Within RPBE on rescaled rev-vdW-DF2 geometries, Zn substituting for one Si atom 5.4 Å below the Si-terminated (021) surface of TiSi2 in the C49 structure (axes a < c < b) (remark: the same calculation in rev-vdW-DF2 missed its lab check on pure metals; the real surface would probably be partly covered by its own adatoms) is found to have a ΔE_sub (Zn from Zn(s), Si to Si(s)) of 0.60 eV.
Within r2SCAN+rVV10 on rescaled rev-vdW-DF2 geometries, a single titanium solute atom on a substitutional site 5.2 Å below the (111) surface of molybdenum (remark: the same calculation in rev-vdW-DF2 missed its lab check on pure metals) is found to have a ΔE_sub (Ti from Ti(s), Mo to Mo(s)) of -0.56 eV.
Within PBEsol on r2SCAN geometries, Ru-site V in amorphous Ru37Ta37N26 (mean over sites) (remark: not checked against measurements; a learned potential made the glass; only 2 sites gave a value) is found to have a formation energy of the substitutional atom, bulk V and Ru references of -0.10 eV.
Ge in place of one Si atom 2.1 Å below the Sc-terminated ScSi(010) surface (axes c < a < b) was studied in BEEF-vdW on rescaled rev-vdW-DF2 geometries (remark: the same calculation in rev-vdW-DF2 missed its lab check on pure metals; run without spin, though it may be magnetic), where its ΔE_sub (Ge from Ge(s), Si to Si(s)) equals 0.11 eV.
one Mg atom replacing an Ni atom in the topmost plane of the spin-polarized, ferromagnetic Ni(111) surface was studied in rev-vdW-DF2 (remark: this method missed its lab check on pure metals), where its incorporation energy of Mg in place of Ni with respect to crystalline Mg and ferromagnetic crystalline Ni equals -1.04 eV and its segregation energy relative to the equivalent site 4.0 Å below the surface (negative if this site is favored) equals -0.92 eV.
N-terminated ε-TaN(10-11) with Br in place of one N atom in the top plane (Br relaxes off the site) was studied in RPBE on rescaled rev-vdW-DF2 geometries (remark: the same calculation in rev-vdW-DF2 missed its lab check on pure metals), where its E_f(Br_N) with μ_Br = E(HBr, g) − ½ E(H2) and μ_N = E(NH3, g) − 3/2 E(H2) equals -0.19 eV and its segregation energy relative to the equivalent site 4.8 Å below the surface (negative if this site is favored) equals -7.74 eV.
Ni/Si-terminated NiSi(010) with one Si atom 3.3 Å below the surface replaced by Mg (axes b < a < c) was studied in r2SCAN+rVV10 on rescaled rev-vdW-DF2 geometries (remark: the same calculation in rev-vdW-DF2 missed its lab check on pure metals), where its ΔE_sub (Mg from Mg(s), Si to Si(s)) equals 0.64 eV and its segregation energy relative to the equivalent site 5.0 Å below the surface (negative if this site is favored) equals -0.19 eV.
Within BEEF-vdW on rescaled rev-vdW-DF2 geometries, one Rh_N substitutional defect at 2.1 Å depth under the TiN(100) surface (remark: the same calculation in rev-vdW-DF2 missed its lab check on pure metals) is found to have a Rh-for-N substitution energy vs. solid Rh (Rh source) and NH3(g) less 3/2 H2 (N sink) of 5.55 eV and a segregation energy relative to the equivalent site 4.3 Å below the surface (negative if this site is favored) of -0.32 eV.
substitutional Rh at a top-layer Si site of the Si/Ti-terminated TiSi(210) surface (axes b < c < a) was studied in r2SCAN+rVV10 on rescaled rev-vdW-DF2 geometries (remark: the same calculation in rev-vdW-DF2 missed its lab check on pure metals), where its ΔE_sub (Rh from Rh(s), Si to Si(s)) equals 1.25 eV and its segregation energy relative to the equivalent site 5.0 Å below the surface (negative if this site is favored) equals 0.27 eV.
Within rev-vdW-DF2, In in place of one Al atom 5.7 Å below the Al-terminated NiAl(100) surface (remark: this method missed its lab check on pure metals; the clean slab may be magnetic) is found to have a ΔE_sub (In from InH3(g) − 3/2 H2(g), Al to Al(s)) of -0.50 eV.
Within DFT-r2SCAN, Ge_Ta substitutional defect in amorphous Ta39Al14N47 (mean over sites) (remark: not checked against measurements; a learned potential made the glass) is found to have a formation energy of the substitutional atom, bulk Ge and Ta references of 2.51 eV.
substitutional Nb at a lattice site 4.0 Å below the ferromagnetic Co(0001) surface was studied in RPBE on rescaled rev-vdW-DF2 geometries (remark: the same calculation in rev-vdW-DF2 missed its lab check on pure metals), where its incorporation energy of Nb in place of Co with respect to crystalline Nb and ferromagnetic crystalline Co equals 0.25 eV.
Mg_Hf substitutional defect in amorphous Hf41Si11N48 (mean over sites) was studied in PBEsol on r2SCAN geometries (remark: not checked against measurements; a learned potential made the glass), where its formation energy of the substitutional atom, bulk Mg and Hf references equals 1.58 eV.
Within DFT-r2SCAN, Be_Ru substitutional defect in amorphous Ru80P20 (mean over sites) (remark: not checked against measurements; a learned potential made the glass) is found to have a formation energy of the substitutional atom, bulk Be and Ru references of -0.37 eV.
I in place of one Si atom 2.7 Å below the Si-terminated hexagonal MoSi2(10-11) surface was studied in RPBE on rescaled rev-vdW-DF2 geometries (remark: the same calculation in rev-vdW-DF2 missed its lab check on pure metals; metastable, as a structure with a displaced host atom lies over 1 eV lower), where its substitution energy of I for Si (I referenced to gas-phase HI minus ½ H2, Si to solid Si) equals 4.46 eV and its segregation energy relative to the equivalent site 4.5 Å below the surface (negative if this site is favored) equals -0.55 eV.
Within RPBE on rescaled rev-vdW-DF2 geometries, one Br atom filling a single Si vacancy in the uppermost plane of the Co/Si-terminated CoSi2 (110) facet (Br relaxes off the site) (remark: the same calculation in rev-vdW-DF2 missed its lab check on pure metals) is found to have a substitution energy of Br for Si (Br referenced to gas-phase HBr minus ½ H2, Si to solid Si) of 0.32 eV and a segregation energy relative to the equivalent site 3.8 Å below the surface (negative if this site is favored) of -3.43 eV.